First-principles data

the reaction SiFN(CH3)2* → N(CH3)2* + SiF* on Si-terminated Mo3Si(110) by rev-vdW-DF2 => length of the breaking N-Si bond in the transition state 2.79 angstrom, magnitude of the imaginary frequency at the transition state in the rigid-slab approximation 141 1/cm, net Bader charge of the adsorbate at the transition state -0.78 e, ΔZPE‡ (forward) -0.06 eV
the reaction SiBr3N(CH3)2* → N(CH3)2* + SiBr3* on Si-terminated tetragonal WSi2(112) by rev-vdW-DF2 (remark: the saddle is mainly another motion than the bond's breaking; further bonds break past the saddle) => length of the breaking N-Si bond in the transition state 1.98 angstrom, magnitude of the imaginary frequency at the transition state in the rigid-slab approximation 91 1/cm, net Bader charge of the adsorbate at the transition state -0.62 e, ΔZPE‡ (forward) -0.04 eV
decomposition of adsorbed SiClN(C(CH3)(NCH(CH3)2))(CH(CH3)2) to adsorbed N,N'-diisopropylacetamidinate and adsorbed SiCl on the Ni termination of δ-Ni2Si(100) (indexed with b < a < c), iPr-amd: N,N'-diisopropylacetamidinate by rev-vdW-DF2 => length of the breaking N-Si bond in the transition state 2.37 angstrom, magnitude of the imaginary frequency at the transition state in the rigid-slab approximation 85 1/cm, net Bader charge of the adsorbate at the transition state 0.02 e, ΔZPE‡ (forward) -0.03 eV